Calculated properties

Within rev-vdW-DF2, the reaction Mo((CH3)3CN)2(N(CH3)2)2* → Mo((CH3)3CN)2(N(CH3)2)* + N(CH3)2* on Si-terminated tetragonal MoSi2(112) precovered with 4.8 Cl per nm² (1.65 nm² cell) (remark: this method missed its lab check on clean surfaces' barriers; the surface itself rearranges; the layer rearranges into a higher form than its reference, and a lower one may exist; any barrier to entering the layer is left out) is found to have an energy of the activated complex relative to the reactant in the gas phase of -0.49 eV.
the reaction Ni(cyclo[C(CHCH3)CHCHCHCH])* → Ni* + cyclo[C(CHCH3)CHCHCHCH]* on Ni-terminated δ-Ni2Si(100) (axes b < a < c) precovered with 15.3 Si per nm² (1.05 nm² cell) was studied in r2SCAN+rVV10//rev-vdW-DF2 (remark: this method puts whole depositions too far uphill), where its surface reaction energy ΔE, each adsorbate in its own cell equals 0.10 eV.
a single Cl adatom on bare rutile TiO2(110) was studied in HSE06//r2SCAN+rVV10 (remark: the same calculation in r2SCAN+rVV10 missed its lab check on barriers; it may desorb before it hops; the program warned about an electronic state; may depend on the cell and k-mesh; depends on the slab's thickness), where its ΔE_hop, second easiest direction equals 0.399 eV.
An O atom (bonded to 3 In and 1 Zn; 3.46 Å from the defect) at interstitial H (charge -1; as H on metal; nearest metals Zn at 1.6 Å, In at 2.0 Å, In at 2.7 Å, Ga at 3.1 Å and In at 3.4 Å) in amorphous In-Ga-Zn-O (In:Ga:Zn = 3:1:1) was studied in HSE06 on r2SCAN geometries (remark: such values missed their lab check; a learned potential made the glass; usually not the lowest form at this charge; the sign means little, as η is near 1), where its ¹⁷O quadrupolar coupling constant C_Q equals 2.40 MHz.
Within r2SCAN meta-GGA, an O atom (bonded to 1 Ga and 3 Zn; 2.90 Å from the defect) at an O vacancy (charge +2; the missing O was bonded to 2 Ga and 1 Zn; nearest metals Ga at 2.1 Å, Zn at 2.6 Å, Zn at 3.0 Å, Ga at 3.3 Å and Zn at 3.4 Å) in gallium zinc oxide (amorphous, 1 Ga per 5 Zn) (remark: such values missed their lab check; a learned potential made the glass; the sign means little, as η is near 1) is found to have a ¹⁷O quadrupolar coupling constant C_Q of -2.99 MHz and an electric field gradient asymmetry parameter of 0.93.
O vacancy with added H near the amorphous HfO₂/amorphous SiO₂ interface (z = 1.5 Å into amorphous SiO₂, with z = 0 at interface 1) was studied in r2SCAN meta-GGA (remark: one site in one model; the passivant doesn't stay bonded at the defect; its depth differs with its charge; the same calculation in HSE06 missed its lab check), where its +3/+1 trap level above the valence band edge of amorphous HfO₂ equals 1.46 eV.
An ordered monolayer of the carboxylic acid C5H10O2 (R-COOH → RCOO* + ½ H2, R = butyl) on bare Ni(111) (3.85 molecules per nm², 1 per cell) was studied in r2SCAN+rVV10 on rev-vdW-DF2 geometries (remark: this kind of calculation missed its lab check; such changes were mostly too negative), where its work function shift ΔΦ on coating equals -1.27 eV.
P on O's site in rutile SnO2 (P42/mnm) was studied in r2SCAN meta-GGA, where its Q_Bader(P), q = +7 equals 3.87 e.
Within HSE06 on r2SCAN geometries, a Ga atom (with a share of the trapped electrons; neighbours O at 1.93, 1.94 and 1.96 Å; nearest metal Ga at 2.58 Å; 3.93 Å from the defect) at interstitial H (charge -1; as a hydroxyl; nearest metals Ga at 2.5 Å, Zn at 2.5 Å, Zn at 2.5 Å, Ga at 3.0 Å and Ga at 3.0 Å) in gallium zinc oxide (amorphous, 2 Ga per 1 Zn) (remark: such values missed their lab check; a learned potential made the glass; metals trap two of the electrons; includes a lasting rearrangement of the glass) is found to have a ⁷¹Ga quadrupole coupling C_Q (eQV_zz/h) of -28.6 MHz and an electric field gradient asymmetry parameter of 0.30.
Within ωB97M-V//r2SCAN+rVV10, the etch reaction SnF4(s) + NMe3(g) → SnF4(NMe3)(g) of bulk SnF4 (I4/mmm) (remark: only r2SCAN+rVV10 has a lab check's verdict) is found to have an overall reaction energy, normalised to the number of atoms removed of 0.41 eV.
The reaction Si-H* + In(acac)3 → Si-In(acac)2* + Hacac (ligand exchange on a hydrogen-ended surface) on hydrogen-passivated Si(100)-2×1 surface with one H bonded to each dimer Si atom (periodic cell with a 1.18 nm² cross section) was studied in rev-vdW-DF2//r2SCAN+rVV10 (remark: not checked against measurements), where its adsorption energy E_ads of the reactant (negative = exothermic) equals -0.79 eV, its reaction energy after byproduct desorption, relative to the separated reactants equals -0.36 eV, its ΔE (separated reactants → adsorbed products, before desorption) equals -0.70 eV and its gaseous product desorption energy equals 0.33 eV.
CH2OH adsorbed on Ru(0001) precovered with 1.3 dmbd per nm² (1.59 nm² cell, dmbd: 2,3-dimethylbutadiene) was studied in rev-vdW-DF2 (remark: this method missed its lab check on clean surfaces), where its ΔE_form with CH₄, H₂O and H₂ gases as the energy reference equals 0.92 eV.
A Ga atom (bonded to 5 O; 3.35 Å from the defect) at an O vacancy holding two H (charge 0; as two H on metals; the missing O was bonded to 2 In, 1 Ga and 1 Zn; nearest metals Zn at 2.1 Å, In at 2.2 Å, Ga at 2.3 Å, In at 2.4 Å and In at 3.3 Å) in amorphous In-Ga-Zn-O (In:Ga:Zn = 1:2:1) was studied in HSE06 on r2SCAN geometries (remark: such values missed their lab check; a learned potential made the glass), where its ⁷¹Ga quadrupole coupling C_Q (eQV_zz/h) equals -20.1 MHz.
[Ce(C₉H₆NO)(H₂O)₆]²⁺(aq) (square antiprismatic, doublet, ligand bound by 1 phenolic O and 1 ring N; ligand, in any protonation state: 8-hydroxyquinolinate) was studied in ωB97M-V/SMD//B3LYP-D4 with 12 explicit outer waters, where its total IAO charge of the explicit outer hydration shell equals 0.25 e.
Within r2SCAN on HSE06 geometries, a complex of a vanadium-for-Si substitution and a Ge-for-Si substitution in 4H-carborundum (4H polytype, charge 0, spin 1/2, on the hexagonal site of Si and the quasi-cubic site of Si, about Cs symmetry, nucleus: C with 3 Si at 1.86 to 1.89 Å and 1 V at 1.95 Å, 1.95 Å from the atom with the most spin) (remark: in a test radical the isotropic part was over 25% off the all-electron value) is found to have a ¹³C isotropic hyperfine parameter a_iso of -16.9 MHz and a dipolar ¹³C hyperfine coupling constant T (A∥ = a_iso + 2T) of -1.07 MHz.
Within r2SCAN+rVV10, a gain peak (mostly the Si-O stretch of O bonded to Hf and Si) in the infrared difference spectrum (after less before, reacting groups only, field normal to the surface, 20 cm-1 line width) of the step O-H* + Hf(OEt)4 → O-Hf(OEt)3* + EtOH on (101) surface of α-cristobalite SiO₂ with 4.9 Q³ silanols/nm² (lateral cell size 1.6 nm²) (remark: not checked against measurements; the product may have lower forms) is found to have an IR intensity gained per cell (single-line equivalent at equal height) of 270 km/mol.
Within HSE06 (partly with r2SCAN force constants) + T-matrix, H on P's site in zinc-blende AlP (F-43m) (neutral, H relaxed off the site, like an interstitial beside a vacancy) (remark: not checked against measurements) is found to have a lowest phonon scattering resonance frequency (sharp or broad) from phase-shift analysis of 2.8 THz.
iridium monosilicide (Pnma) (MnP structure with b < a < c, sheared on the (001) plane in the [010] direction, remaining stresses relaxed to zero) was studied in RPBE, where its shear component of the Cauchy stress at an imposed shear strain of 14% equals 12.1 GPa.
Within r2SCAN ΔSCF, an added Al atom (bonded to 3 O at 1.83 to 1.92 Å and 1 Ti at 2.88 Å; 2.8 Å into the orthorhombic Hf0.5Zr0.5O2 from the electrode's outer plane that the polarization points towards) at Al on Zr's site (2.8 Å into the orthorhombic Hf0.5Zr0.5O2 from the electrode's outer plane that the polarization points towards) in a stack of o-Hf₀.₅Zr₀.₅O₂ layer with a TiN(111) electrode on each side (remark: atoms' shifts narrowly missed their lab check; one small model of the interface; the stack's own moments are left out; the oxide's binding energies are probably too high) is found to have an Al 2p BE (vs. E_F, calibrated to one measured line) of 74.48 eV.
The recoil ejection of HfBr from the surface of initially bare monoclinic HfO2(-111), then modified (O replaced by 2 Br: 0.8 per nm²) (kick along the outward normal to the group HfBr as a whole with ligands that it shared with its neighbours, which has 6 Hf-O and 1 Br-Hf bonds to the surface and whose Hf lies 2.67 Å below the highest atom, 1.31 nm² cell at 0 K, one trajectory after a recoil of 20.61 eV, the departing fragment being the kicked atoms with any ligands that hung on them, less any that have broken away) was studied in r2SCAN molecular dynamics, where its inward force on the departing fragment at 14.54 fs equals 6.14 eV/Å, its inward force on the departing fragment at 29.54 fs equals 5.76 eV/Å, its inward force on the departing fragment at 43.29 fs equals 5.00 eV/Å, its inward force on the departing fragment at 60.76 fs equals 3.39 eV/Å, its inward force on the departing fragment at 78.48 fs equals 2.81 eV/Å and its inward force on the departing fragment at 99.48 fs equals 2.30 eV/Å.
A Zn atom (bonded to 4 O; 3.71 Å from the defect) at an O vacancy (charge 0; the missing O was bonded to 4 In; nearest metals In at 1.7 Å, In at 2.0 Å, In at 2.5 Å, In at 2.9 Å and Zn at 3.7 Å) in amorphous In-Ga-Zn-O (In:Ga:Zn = 10:1:1) was studied in r2SCAN meta-GGA (remark: not checked against measurements; a learned potential made the glass; with the core hole its sign may differ), where its initial-state Zn 1s binding energy relative to the average for zinc in the defect-free film equals 0.01 eV and its ΔE_B(Zn 1s, initial state) with respect to the same site in the defect-free cell equals 0.00 eV.
Within r2SCAN meta-GGA, a Zn atom (bonded to 4 O; to 5 O without the defect; 2.55 Å from the defect) at an O vacancy (charge +2; the missing O was bonded to 2 In and 2 Zn; nearest metals Zn at 2.2 Å, In at 2.2 Å, Zn at 2.6 Å, In at 2.6 Å and Ga at 3.3 Å) in amorphous In-Ga-Zn-O (In:Ga:Zn = 5:1:6) (remark: such values missed their lab check; a learned potential made the glass) is found to have an electric quadrupole interaction constant C_Q(⁶⁷Zn) of 13.3 MHz and an electric field gradient asymmetry parameter of 0.75.
Mo2C (Pbcn) (ζ-Fe2N-type structure, axes a < c < b, in shear on (010) along [001], other stresses relaxed) was studied in r2SCAN meta-GGA, where its modulus of rigidity at low strain equals 150 GPa.
Within PBEsol on HSE06 geometries, a Hᵢ-Zr_{La} pair in hexagonal lanthanum(III) oxide (P3̄m1) (defect charge +1, electron spin 1/2, point symmetry ~C1) (remark: this charge is never the stable one) is found to have a spin population summed over all H atoms of 0.32 electrons, a spin population summed over all La atoms of 0.15 electrons, a spin population summed over all O atoms of 0.28 electrons and a spin population summed over all Zr atoms of 0.26 electrons.
gaseous HfCl3(dmp) (name: trichloro(3-dimethylaminopropyl)hafnium) was studied in binary-encounter-Bethe (BEB) theory on G0W0 levels//ωB97X-D3(BJ) (remark: not checked against measurements), where its total ionization cross section at an incident electron energy of 70 eV equals 31.3 Å², its total ionization cross section at an incident electron energy of 100 eV equals 30.1 Å², its total ionization cross section at an incident electron energy of 200 eV equals 23.5 Å², its total ionization cross section at an incident electron energy of 500 eV equals 13.6 Å² and its total ionization cross section at an incident electron energy of 1000 eV equals 8.20 Å².
Within CCSD(T)//ωB97X-D3(BJ), the vapor-phase conversion of PtCl₂(CO)₂ to Pt(CH₃C(O)O)Cl(CO)₂ by protonolysis with CH₃C(O)OH (byproduct HCl) (remark: the same calculation in ωB97M-V missed its lab check on activation energies; its basis overbinds saddles with such heavy atoms, so the barrier is probably too low) is found to have a relative enthalpy ΔH of the singlet TS in step 1 of 2 at 298 K (separated reactants as zero) of 29.9 kJ/mol.
A Br atom (bonded to Si) of intact adsorbed SiBr4 on Ir(111) with one fcc-bound O atom per four top-layer Ir atoms (2×2 periodicity) (coverage = 0.98/nm2) was studied in r2SCAN+rVV10 (remark: at best metastable, as a reacted form is lower), where its bromine–silicon bond length equals 2.24 Å and its z − z(top heavy atom of the adsorbate-free surface) equals 3.4 Å.
A Hᵢ-Fe_{Ga} pair in monoclinic gallia (Ga site type: 6 × O at mean 2.00 Å, spin polarization 5 μB at q = +1 and 4 μB at q = 0, metastable minimum used for q = +1) was studied in DD-r2SCAN (remark: such values missed their lab check), where its lattice relaxation energy in charge state +1, starting from the relaxed structure of charge state 0 equals 1.08 eV, its electron–phonon coupling strength (Huang–Rhys factor) in charge state +1, from the geometry of charge state 0 equals 21, its effective harmonic phonon energy of the q = +1 potential energy curve in the +1/0 configuration coordinate diagram equals 46 meV, its lattice relaxation energy in charge state 0, starting from the relaxed structure of charge state +1 equals 1.04 eV, its electron–phonon coupling strength (Huang–Rhys factor) in charge state 0, from the geometry of charge state +1 equals 21 and its effective harmonic phonon energy of the q = 0 potential energy curve in the +1/0 configuration coordinate diagram equals 42 meV.
Within ωB97M-V/SMD//B3LYP-D4 with 12 explicit outer waters and a learned potential's vibrations, the aqueous conversion of [Si(C3H2O4)2(OH)2]²⁻ (octahedral, singlet, ligand bound by 4 carboxyl O) to [Si(C3H2O4)(C3H3O4)(OH)3]²⁻ (trigonal bipyramidal, singlet, ligand bound by 2 carboxyl O, protonated at carboxyl O) (balanced by liquid water; ligand, in any protonation state: malonate) (remark: not checked against measurements; unsure by about 10 kJ/mol) is found to have a standard Gibbs energy change at 25 °C of 35.0 kJ/mol.
A surface N atom (bonded to 2 Al, and to Mo of the adsorbate; 0.2 Å above the adsorbate-free surface's top heavy atom) beside reacted MoF6 (split into F4Mo (on Al and N) and 2 × F (on Al)) on bare AlN(10-10) (coverage 1.08 per nm²) was studied in PBEsol ΔSCF on r2SCAN+rVV10 geometries (remark: its lab check passed, but had no case like this; other products may be lower; less sure, as electrons probably drifted into a level that the hole pulls down), where its N 1s binding energy (referenced to the vacuum level of the adsorbate-free surface, calibrated to one measured line) equals 403.02 eV and its N 1s core-level shift with respect to the substrate line equals 1.66 eV.
Within r2SCAN+rVV10, ZnO in the flat-layer P6_3/mmc-type hexagonal structure (planarity imposed), 25% of cation sites occupied by Cd (film constrained in plane to the (0001) net of the wurtzite phase, equibiaxial strain -3%, alloy modeled by one Zn₃₆Cd₁₂O₄₈ SQS) (remark: not checked against measurements) is found to have an energy relative to the wz film of 343.3 meV per formula unit.
Within DD-PBE0 on HSE06 geometries, a Te_{As}-Ga_{As} pair in gallium(III) arsenide (charge 0, spin 1/2, about Cs symmetry, nucleus: As with 4 Ga at 2.46 to 2.47 Å, 3.99 Å from the atom with the most spin) is found to have a ⁷⁵As NQCC of 18.7 MHz and a net spin within the atom's Voronoi cell of 0.062 electrons.